Compound & Space group & Functional & Result \\
\hline
La4BiTe3 & I4/mmm & a learned potential, quasi-harmonic to first order, on a structure that the potential relaxed and DFT didn't & α$_{c}$ (300 K, MLIP) 10.9 ×10⁻⁶ K⁻¹ \\
F2 Sr2 Te1 & I4/mmm, #139 & DD-RSH-CAM with spin-orbit coupling & calculated VBM–CBM gap 3.85 eV \\